Computed values

D022 HfGa$_{3}$ [I4/mmm] by DFT (r2SCAN) -> absorptive part ε$_{2}$ of the interband dielectric function averaged from 800 to 2500 nm 15
Ru2VGe [Fm-3m] by DFT (r2SCAN) -> atomic volume 13 Å³ per atom
Au3 Ca1 Zn2 [Cmcm] by DFT (r2SCAN) -> hyperbolic bandwidth 0.00 eV, absorptive part ε$_{2}$ of the interband dielectric function averaged from 800 to 2500 nm 39
As2 Ca1 Cr1 [R-3m] by DFT (r2SCAN) -> Cr 3d orbital occupancy per atom 4.9, E$_{F}$-referenced center of mass of the occupied Cr 3d partial DOS -1.74 eV, As 4s orbital occupancy per atom 1.7, E$_{F}$-referenced center of mass of the occupied As 4s partial DOS -10.32 eV, As 4p orbital occupancy per atom 4.1, E$_{F}$-referenced center of mass of the occupied As 4p partial DOS -2.24 eV
Ag3 Cl8 Sn1 [C222] by r²SCAN+rVV10 -> ω$_{p}$ 1.66 eV, v$_{F}$,rms 2.33 ×10⁵ m/s, ρ$_{0λ}$ product 57.5 ×10⁻¹⁶ Ω m², minimum plasma energy ħω_p 0.13 eV, maximum plasma energy ħω_p 2.14 eV, resistivity–mean free path product along the best axis 35.8 ×10⁻¹⁶ Ω m²
Ag1 Au1 In1 Sr1 [R3m] by DFT (r2SCAN) -> ε$_{2}$ at 3 eV excluding the intraband (Drude) term 5.3, ε$_{2}$ at 5 eV excluding the intraband (Drude) term 4.0
Cl6 H5 O2 Sb1 [C2/c] by r²SCAN+rVV10 -> energy above the hull (EAH) 0.0 meV per atom, cohesive energy per atom 3.00 eV per atom, density 2.57 g cm⁻³, DFT+SOC formation energy -1.000 eV per atom
Sc2ZnAl3 [Fmmm] by DFT (r2SCAN) -> ω$_{p}$ 4.11 eV, v$_{F}$,rms 5.23 ×10⁵ m/s, ρ$_{0λ}$ product 16.5 ×10⁻¹⁶ Ω m², minimum plasma energy ħω_p 4.00 eV, maximum plasma energy ħω_p 4.28 eV, resistivity–mean free path product along the best axis 15.7 ×10⁻¹⁶ Ω m²
La3Ni8Zn3 [Immm] by DFT (r2SCAN) -> R(450 nm) 53 %, R(550 nm) 56 %, R(633 nm) 58 %, R(650 nm) 58 %
Cl6 K1 Ru1 Tl1 [C2] by r²SCAN+rVV10 shifted to the HSE06 gap -> theoretical absorption onset energy minus bandgap 0.06 eV, E$_{onset}$ (direct absorption, α = 10/μm) 1.74 eV, α$_{dir}$(589 nm) 0.016 per μm, photovoltaic efficiency limit of a 0.5 μm film from direct optical transitions 22.0 %
BeS [P42/mnm] by r²SCAN shifted to the HSE06 gap -> ordinary-ray index of refraction at a wavelength of 589 nm 2.25, refractive index along the c axis at 589 nm 2.22
Mn1 S5 Sb1 Sn2 [Cmc2$_{1}$] by r²SCAN+rVV10 -> average Bader charge of Mn 1.20 e, average Bader charge of Sn 1.05 e, average Bader charge of Sb 1.30 e, average Bader charge of S -0.92 e